DFT results

r2SCAN gives hexagonal Ge$_5$Y$_3$ (P$\bar{6}$2c, hexagonal) a rigidity modulus of 57 GPa and an elastic modulus of 139 GPa.
r²SCAN+rVV10 gives MgAs2 (I4122) a rigidity modulus of 20 GPa and an elastic modulus of 52 GPa.
r²SCAN+rVV10 predicts that PtSn$_{15}$Te$_{16}$ (Im$\bar{3}$m, cubic) has a rigidity modulus of 24 GPa and an elastic modulus of 61 GPa.
r²SCAN+U predicts that Sr15Cu8CdO24 (C2) has a rigidity modulus of 58 GPa and an elastic modulus of 148 GPa.
r²SCAN+rVV10 gives LiNaS (P4/nmm, tetragonal) a rigidity modulus of 27 GPa and an elastic modulus of 66 GPa.
r²SCAN+rVV10 predicts that ordered AlSb$_{0.5}$As$_{0.5}$ (P$\bar{4}$m2, tetragonal) has a rigidity modulus of 38 GPa and an elastic modulus of 95 GPa.
r²SCAN+U predicts that stoiberite (Cu$_5$O$_{10}$V$_2$) has a rigidity modulus of 36 GPa and an elastic modulus of 90 GPa.
r²SCAN+rVV10 gives Cu$_2$ErScTe$_4$ (P3m1, trigonal) a rigidity modulus of 27 GPa and an elastic modulus of 70 GPa.
r2SCAN gives CaCu$_6$O$_8$ (Fm$\bar{3}$m, cubic) a rigidity modulus of 45 GPa and an elastic modulus of 123 GPa.
r²SCAN+rVV10 predicts that rock-salt zirconium mononitride has a rigidity modulus of 161 GPa and an elastic modulus of 403 GPa. In the lab, it shows a shear modulus of 160 GPa and a Young's modulus of 510 GPa (fcc).
r2SCAN predicts that Ge$_4$Ho$_2$Ta$_3$ (P2$_1$/c, monoclinic) has a rigidity modulus of 95 GPa and an elastic modulus of 235 GPa.
r²SCAN+U gives F$_{16}$Mn$_{24}$O$_{32}$Si$_7$Sn (Cm, monoclinic) a rigidity modulus of 41 GPa and an elastic modulus of 109 GPa.
r2SCAN gives CsMn2P2 (I4/mmm) a rigidity modulus of 23 GPa and an elastic modulus of 56 GPa.
r2SCAN predicts that CdCu$_2$Se$_4$Si (I$\bar{4}$2m, tetragonal) has a rigidity modulus of 26 GPa and an elastic modulus of 69 GPa.
r²SCAN+rVV10 predicts that Th4SiS3 (I4/mmm) has a rigidity modulus of 46 GPa and an elastic modulus of 121 GPa.
r²SCAN+rVV10 predicts that Hg$_4$In$_5$Se (R$\bar{3}$m, rhombohedral) has a rigidity modulus of 13 GPa and an elastic modulus of 35 GPa.
r²SCAN+rVV10 gives ordered AlSb$_{0.5}$P$_{0.5}$ (P$\bar{4}$m2, tetragonal) a rigidity modulus of 40 GPa and an elastic modulus of 101 GPa.
r2SCAN predicts that Fe2Al3Si3 (P21/c) has a rigidity modulus of 100 GPa and an elastic modulus of 248 GPa.
r²SCAN+rVV10 gives Ge$_2$P$_2$Sr (P4$_2$mc, tetragonal) a rigidity modulus of 33 GPa and an elastic modulus of 83 GPa.
r2SCAN predicts that columbite ferrous niobate has a rigidity modulus of 63 GPa and an elastic modulus of 167 GPa.
r2SCAN gives Cs4RuO4 (C2/m) a rigidity modulus of 12 GPa and an elastic modulus of 31 GPa.
r²SCAN+rVV10 gives Ag$_8$Cu$_8$OsSe$_{32}$Sn$_7$Zn$_8$ (I$\bar{4}$, tetragonal) a rigidity modulus of 20 GPa and an elastic modulus of 54 GPa.
r2SCAN gives Fe$_7$Ni$_3$ (P4/mmm, tetragonal) a rigidity modulus of 33 GPa and an elastic modulus of 94 GPa.
r2SCAN gives Nb$_4$PTe$_4$ (Pbam, orthorhombic) a rigidity modulus of 12 GPa and an elastic modulus of 29 GPa.